{"formula": "TaNbInC", "sg": "P-6m2", "xc": "r2SCAN", "L* (CIELAB colour)": 73, "redness (a*)": 2, "b* (CIELAB color)": -3, "C*ab": 4}
{"formula": "trigonal BaTlKF6", "sg": "P-31c", "xc": "r2SCAN", "Ba 5p orbital occupancy per atom": 5.9, "centroid of the occupied Ba 5p PDOS (E_VBM = 0) [eV]": -8.59, "F 2p orbital occupancy per atom": 5.7, "centroid of the occupied F 2p PDOS (E_VBM = 0) [eV]": -1.01}
{"formula": "orthorhombic Ga3Zn2Mg", "sg": "Cmmm", "xc": "r2SCAN", "Zn–Ga nearest-neighbor distance [Å]": 2.78, "Mg–Ga nearest-neighbor distance [Å]": 2.85}
{"formula": "monoclinic SnGe4Se5", "sg": "C2/m", "xc": "r2SCAN", "mean atoms-in-molecules (AIM) charge on Sn [e]": 0.94, "mean atoms-in-molecules (AIM) charge on Ge [e]": 0.72, "mean atoms-in-molecules (AIM) charge on Se [e]": -0.76}